Simulation summary

Formula, Space group, System, Method, Remark, E_f [eV]
cubic barium disilicide, -, "V_Si^{0}, 48-atom cell, Ba-rich", rev-vdW-DF2, doubtful: it includes the strain energy of another functional's geometry, 0.4
tetragonal Hf2MoGa5, I4/mmm, "V_Ga^{0} (next to 8 Ga and 4 Hf), 32-atom cell, from the pure elements", PET-OMat-S (machine-learned potential), -, 0.6
monoclinic In2Al2N3As, Pm, "Al_In^{0} (site 2 of 4), 32-atom cell, from the pure elements", DFT (PBEsol), -, -2.1
tetragonal V3W3N4, P4mm, "v_V^{0} (site 2 of 3), 40-atom cell, from the pure elements", SevenNet-0 (machine-learned potential), -, 2.7
monoclinic B6P3AsSb2, Cm, "As_B^{0} (next to 1 P), 36-atom cell, from the pure elements", HSE06 hybrid DFT, doubtful: it includes the strain energy of another functional's geometry, 3.8
hexagonal HfZrNb2N4, P-6m2, "V_Hf^{0}, 32-atom cell, from the pure elements", DFT (PBEsol), -, 2.1
monoclinic In3Ga4AlSb8, Cm, "Al_Sb^{0} (site 7 of 8), 48-atom cell, from the pure elements", DFT (PBEsol), -, 1.7
trigonal MnRh3Ga2, P-3m1, "Mn_Rh^{0} (next to 6 Ga and 2 Mn), 36-atom cell, from the pure elements", DFT (PBEsol), -, 1.5
tetragonal Rh2PtSn, P4/mmm, "Pt_Rh^{0}, 32-atom cell, from the pure elements", PET-OMat-S (machine-learned potential), -, -0.2
hexagonal YPt2Ge, P63/mmc, "Ge_Y^{0}, 32-atom cell, from the pure elements", r2SCAN meta-GGA, -, 3.7
trigonal W3CrCN3, P3m1, "N_i^{0}, 32-atom cell, from the pure elements", r2SCAN meta-GGA, doubtful, 3.2
hexagonal InGaSTe, P-6m2, "O_i^{0}, 32-atom cell, from the pure elements", SevenNet-l3i5 (machine-learned potential), doubtful: it includes the strain energy of another functional's geometry, -0.6
orthorhombic Pt5Sn, Cmmm, "V_Sn^{0}, 36-atom cell, Sn-rich", HSE06 hybrid DFT, doubtful: it includes the strain energy of another functional's geometry, 2.9
tetragonal TiV5Sn2, P-4m2, "v_V^{0} (next to 2 Ti), 32-atom cell, from the pure elements", r2SCAN meta-GGA, -, 1.1
trigonal Mo3S3Se2Te, P3m1, "V_Mo^{0} (next to 6 S), 36-atom cell, from the pure elements", r2SCAN meta-GGA, doubtful: it includes the strain energy of another functional's geometry, 6.5
monoclinic Sr6AgIn, C2/m, "V_Sr^{0} (13-fold site), 32-atom cell, from the pure elements", optB88-vdW, doubtful: it includes the strain energy of another functional's geometry, 1.6
rhombohedral Ta2Mo3, R-3m, "Ta_Mo^{0} (next to 4 Mo and 4 Ta), 35-atom cell, Ta-rich", WC, doubtful: it includes the strain energy of another functional's geometry, -0.3
In2Ga2P3As, Amm2, "neutral Ga vacancy (next to 2 As and 2 P), 32-atom cell, from the pure elements", MACE-MPA-0 (machine-learned potential), -, 2.5
orthorhombic CrAu5, Cmmm, "O_i^{0}, 24-atom cell, Au-rich", HSE06 hybrid DFT, doubtful: it includes the strain energy of another functional's geometry, 2.2
hexagonal Sc6Sb2P, P-62m, "Sc_i^{0}, 27-atom cell, from the pure elements", HSE06 hybrid DFT, doubtful: it includes the strain energy of another functional's geometry, 3.7
tetragonal Nb2MoRu9, P4/mmm, "Ru_Nb^{0}, 48-atom cell, from the pure elements", DFT (PBEsol), -, 1.1
tetragonal Cu2AsO4, I41/amd, "O_i^{0}, 28-atom cell, from the pure elements", r2SCAN meta-GGA, -, 0.8
orthorhombic IrIn3, Cmcm, "V_In^{0} (12-fold site), 24-atom cell, In-rich", DFT (PBEsol), -, 1.3
orthorhombic Fe6B2Si, Immm, "V_Fe^{0} (3-fold site), 36-atom cell, from the pure elements", r2SCAN meta-GGA, doubtful: it includes the strain energy of another functional's geometry, 1.4
tetragonal Y3Al2, P4/mbm, "H_i^{0}, 30-atom cell, Al-rich", r2SCAN+SOC, -, -1.0
triclinic Y8GaAl2, P-1, "Ga_i^{0}, 33-atom cell, from the pure elements", r2SCAN+D3(BJ)-ATM, -, -0.7
Mo2Ru3Si3Ge2, P2/m, "neutral Ru vacancy (next to 2 Ge, 2 Mo, 4 Ru and 6 Si), 30-atom cell, from the pure elements", HSE06 hybrid DFT, doubtful: it includes the strain energy of another functional's geometry, 2.0
orthorhombic Zr2CuP, Amm2, "V_Zr^{0} (next to 4 Cu and 3 P), 28-atom cell, from the pure elements", HSE06 hybrid DFT, doubtful: it includes the strain energy of another functional's geometry, 3.5
monoclinic In3Ga3As4Sb2, Pm, "In_Ga^{0} (site 2 of 3), 24-atom cell, from the pure elements", MS-PBEl, doubtful: it includes the strain energy of another functional's geometry, 0.2
monoclinic In3AlSb4, Pm, "V_Al^{0}, 32-atom cell, from the pure elements", DFT (PBEsol), -, 2.1
LaNiGe, P4/nmm, "neutral Ge vacancy, 24-atom cell, from the pure elements", r2SCAN meta-GGA, -, 2.7
Nb2MoN3, P-6m2, "neutral Mo vacancy, 48-atom cell, from the pure elements", HSE06 hybrid DFT, doubtful: it includes the strain energy of another functional's geometry, -0.9